Calculated properties

| Compound | Symmetry | Case | Functional | Remark | Result | experimental value |
|---|---|---|---|---|---|---|
| V2NiSe4 | C2/m, no. 12 | - | r²SCAN+rVV10 | - | bulk modulus 77 GPa | - |
| Al6Cu6Hf | Immm, no. 71 | - | r2SCAN meta-GGA | - | shear modulus 86 GPa; Young's modulus 214 GPa | - |
| ZnCd3Se4 | P-43m, no. 215 | temperature: 300, grain: 1 | r2SCAN meta-GGA | - | lattice thermal conductivity along c at 300 K by the Boltzmann equation in r2SCAN 5.77 W/(m K) | - |
| tetragonal strontium molybdate | - | temperature: 300, mass of: Sr, mass: 40.1 | Boltzmann equation in the hybrid HSE06, with Sr's mass set to 40.1 | - | mean lattice thermal conductivity at 300 K by the Boltzmann equation in HSE06, with one element's mass changed 3.06 W/(m K); lattice thermal conductivity in its best direction at 300 K by the Boltzmann equation in HSE06, with one element's mass changed 3.20 W/(m K); lattice thermal conductivity in its worst direction at 300 K by the Boltzmann equation in HSE06, with one element's mass changed 2.77 W/(m K); ratio of the best direction's lattice thermal conductivity to the worst's at 300 K by the Boltzmann equation in HSE06, with one element's mass changed 1.15; mean lattice thermal conductivity with one isotope of each element at 300 K by the Boltzmann equation in HSE06, with one element's mass changed 3.11 W/(m K); mean width of the phonons, as a share of their frequency, at 300 K by the Boltzmann equation in HSE06, with one element's mass changed 2.46 % | - |
| CuNiSc | Pnma, no. 62 | - | r2SCAN meta-GGA | - | net moment 0.0 μB/atom | - |
| DyICl2 | C2/m, no. 12 | window: 120 400 | HSE06+D3 | with a line 68% as strong at 259 cm⁻¹ | strongest Raman line between 120 and 400 cm⁻¹ in HSE06 145 cm⁻¹ | - |
| ZrHfN2 | R-3m, no. 166 | - | r2SCAN meta-GGA | - | density 10.45 g/cm³; energy above competing phases 49 meV/atom; cohesive energy 7.35 eV/atom; states at Fermi level 0.31 per eV per atom | - |
| InHo2Te | Fm-3m, no. 225 | - | r²SCAN+rVV10, with independent particles | - | film's extinction coefficient k at 365 nm 2.40; film's refractive index n at 365 nm 2.08 | - |
| CrB-type PtZr | - | - | r2SCAN meta-GGA | - | energy of formation -1.2 eV/atom | formation enthalpy -190 kJ/mol |
| magnesium sulphide | F-43m, no. 216 | carriers: holes, per-atom: 0.1 | r2SCAN meta-GGA | the doped crystal may be unstable | superconducting temperature with 0.1 holes per atom in r2SCAN 1.9 K; superconducting temperature by anisotropic theory with 0.1 holes per atom in r2SCAN 2.0 K; electron-phonon coupling λ with 0.1 holes per atom in r2SCAN 0.66; logarithmic mean energy of the phonons that couple with 0.1 holes per atom in r2SCAN 6.8 meV | - |
| Cr5Ba5O14 | P-3m1, no. 164 | - | HSE06 hybrid DFT | - | theoretical band gap 0.3 eV | - |
| SrGeN | P4/nmm, no. 129 | - | r²SCAN+rVV10 | - | bulk modulus 73 GPa | - |